{"formula": "second saddle point on the aqueous HF pathway for scission of the Si-O bond of Si(CH3)(OH)2-OSiH3, a model cluster for a low-k organosilicate", "case": "2 further explicit waters, etchant at 1 mol/L, associative path; at this point: 2 H transfers", "xc": "ωB97M-V/SMD//B3LYP-D4", "Si-O Wiberg bond order (bond to the leaving group)": 0.48, "intrinsic atomic orbital charge on the central Si [e]": 1.82, "intrinsic atomic orbital charge on the leaving O [e]": -1.00}
{"formula": "gas-phase dissociative ionization e⁻ + Cu(allyl)2 → Cu(allyl) + allyl⁺ + 2 e⁻", "xc": "CCSD(T)//ωB97X-D3(BJ)", "remark": "not checked against measurements", "thermochemical threshold energy at 0 K [eV]": 9.77}
{"formula": "zircon-type HfSiO4", "case": "F dopant on an O site next to a B dopant on a Si site, charge 0, atom: F with 2 Hf at 2.08 to 2.21 Å, 1 B at 2.25 Å and 2 O at 2.39 to 2.45 Å, part of the defect", "xc": "r2SCAN meta-GGA", "Bader charge of F (ground state) [e]": -0.76}
{"formula": "BH3* → BH2* + H* on Mo(321) precovered with 6.3 I/nm²", "case": "simulation cell of 1.11 nm² in the surface plane", "xc": "rev-vdW-DF2", "remark": "not checked against measurements", "reaction energy (each species adsorbed separately) [eV]": -0.56}
{"formula": "monoclinic (P21/c) ZrO2 with Sc on 12.5% of the cation sites and Mo on 6.25% of the cation sites", "case": "stress-free, one quasi-random Zr26Sc4Mo2O64 cell", "xc": "DFT-LDA", "remark": "not checked against measurements", "shortest edge of the pseudocubic cell [Å]": 5.058, "middle edge of the pseudocubic cell [Å]": 5.160, "longest edge of the pseudocubic cell [Å]": 5.207}
{"formula": "bixbyite In2O3", "case": "interstitial F next to a Ga dopant on an In site, lowest-energy structure taken separately for each charge", "xc": "r2SCAN meta-GGA", "remark": "not checked against measurements", "transition level above valence band (0/-1) [eV]": 0.51, "pressure coefficient of the transition level's height above the valence band (0/-1) [meV/GPa]": -7, "pressure coefficient of the transition level's depth below the conduction band (0/-1) [meV/GPa]": 41}
{"formula": "α-quartz SiO2", "case": "P dopant on a Si site next to a B dopant on a Si site, N↑ − N↓ equivalent to 0 μB at q = 0 and 1 μB at q = -1, higher-lying local minimum at q = 0", "xc": "HISS", "remark": "one charge is never the lowest (negative U); from an extrapolated curve; such values missed their lab check", "relaxation energy (charge -1, from the geometry of charge 0) [eV]": 4.44, "Huang Rhys factor (charge -1, from the geometry of charge 0)": 95}
{"formula": "bare Cu(111)", "case": "C atom (in C6H14N; bonded to H, N and 2 C; one of 2 alike) of the adsorbed product of the step SiH3(NiPr2) → SiH3* + NiPr2*, coverage 1.14 per nm²", "xc": "r2SCAN ΔSCF on r2SCAN+rVV10 geometries", "remark": "its lab check passed, but had no case like this; the product may have lower forms", "core-level C 1s binding energy (from the Fermi level, calibrated to one measured line) [eV]": 285.07}
{"formula": "HfZrO4", "sg": "Pc", "case": "La on Zr's site next to Ta on Hf's site, polar orthorhombic phase, Hf and Zr in alternate (001) planes, charge +1, spin 1/2, about C1 symmetry, nucleus: Hf with 7 O at 2.01 to 2.33 Å, 2.08 Å from the atom with the most spin", "xc": "DD-PBE0 on HSE06 geometries", "remark": "a lower, rearranged state exists; the isotropic part lacks core polarization", "isotropic ¹⁷⁷Hf hyperfine coupling a [MHz]": -23.3, "axial ¹⁷⁷Hf hyperfine coupling b (A∥ = a + 2b) [MHz]": -0.98}
{"formula": "tetragonal GeO2", "case": "As dopant on a Ge site next to an Al dopant on a Ge site, lowest-energy structure taken separately for each charge", "xc": "HSE06 hybrid DFT", "remark": "not checked against measurements", "lowest principal value of the elastic dipole (positive if it expands the crystal) (charge 0) [eV]": -4.4, "middle principal value of the elastic dipole (positive if it expands the crystal) (charge 0) [eV]": -3.1, "highest principal value of the elastic dipole (positive if it expands the crystal) (charge 0) [eV]": -1.5}
{"formula": "adsorbed BCl3 on a bare α-Al2O3 (1-102) surface", "case": "molecular adsorption, coverage 0.82 nm⁻²", "xc": "rev-vdW-DF2//r2SCAN+rVV10", "remark": "not checked against measurements", "adsorption energy (negative if bound) [eV]": -2.49}
{"formula": "amorphous In-Ga-Zn oxide (In:Ga:Zn = 2:3:1)", "case": "Ga atom (bonded to 4 O; 2.43 Å from the defect) at an O vacancy holding two H (charge +2; as one H on metal and a hydroxyl; the missing O was bonded to 1 In, 2 Ga and 1 Zn; nearest metals Ga at 1.8 Å, Ga at 2.3 Å, In at 2.4 Å, Zn at 2.8 Å and Ga at 3.4 Å)", "xc": "r2SCAN meta-GGA", "remark": "such values missed their lab check; a learned potential made the glass", "quadrupole coupling C_Q of ⁷¹Ga [MHz]": 15.8, "field-gradient asymmetry η": 0.64}
{"formula": "m-ZrO2", "case": "La dopant on a Zr site next to a C dopant on an O site, charge 0, spin 1/2, on the O site with 4 Zr at a mean 2.21 Å, about C1 symmetry, nucleus: La with 6 O at 2.25 to 2.46 Å and 1 C at 2.57 Å, part of the defect, 2.57 Å from the atom with the most spin", "xc": "r2SCAN on HSE06 geometries", "net spin on the atom (in its Voronoi cell) [electrons]": 0.028}
{"formula": "bare θ-TaN(0001), ending in Ta", "case": "O atom (in CH2O; bonded to H and C, and to Ta of the surface) of reacted HCOOH (split into CH2O (on Ta) and O (on Ta)), adsorption density 1.12 nm⁻²", "xc": "RPBE ΔSCF on r2SCAN+rVV10 geometries", "remark": "not checked against measurements; the surface is metastable, as it has a lower form; other products may be lower", "core-level O 1s binding-energy shift (relative to O bonded to H and C in gaseous HCOOH, after adding the adsorbate-free surface's work function) [eV]": -3.03}
{"formula": "HCl-mediated V–O bond scission in the V2O5 model cluster VO(OH)2-OVO(OH)2 in water", "case": "via initial addition of the incoming ligand to the metal, 1 M etchant as a preformed complex, 3 added explicit waters", "xc": "B3LYP-D4/C-PCM", "remark": "this method missed its lab check; the metal has fewer neighbors than in many solids, so may react far more easily than its film; the metal may hold too few waters; ωB97M-V's barriers on metals are below measured ones; forms with a further bridge, which can be much lower, were left out", "Gibbs energy rise at 25 °C (between the two points that set ωB97M-V's barrier) [kJ/mol]": 42.5}
{"formula": "Cu substituting for Ni at the coincidence interface of NiAl(110) with bcc Ta(110)", "case": "solute at the most open Ni position (substitutional), 0.70 nm² per solute, 2:3 matched surface cells, 0° in-plane twist, 0.1% and 0.1% strain on Ta", "xc": "r2SCAN meta-GGA", "remark": "not checked against measurements; an idealized interface, with no sites tried inside the Ta", "segregation energy from a substitutional site in bulk NiAl (negative if bound) [eV]": -0.02}